Within r2SCAN, K₃CoS₃ [C2/m] is found to have an E_form of -1.07 eV atom⁻¹.

BiMn₆O₈ [Fm-3m] was studied in r2SCAN, where its E_form equals -1.59 eV atom⁻¹.

Within r2SCAN, ordered Hf₀.₅Zr₀.₅SiSe [P4/nmm] is found to have an E_form of -1.15 eV atom⁻¹.

LiBaFeSe₃ [C2/m] was studied in r2SCAN+rVV10, where its E_form equals -1.31 eV atom⁻¹.

2H-LiTaS₂ [P6₃/mmc] was studied in r2SCAN, where its E_form equals -1.41 eV atom⁻¹.

NiV₂Se₄ [C2/m] was studied in r2SCAN, where its E_form equals -0.81 eV atom⁻¹.

Within r2SCAN+rVV10, K₂CaMgBi₂ [Pmc2₁] is found to have an E_form of -0.72 eV atom⁻¹.

Within r2SCAN, Na₂C₂ [Cmce] is found to have an E_form of 0.12 eV atom⁻¹. When Na2C2 (I41/acd) is measured, the formation enthalpy is 4.1 kcal/mol, or 0.0444 eV/atom.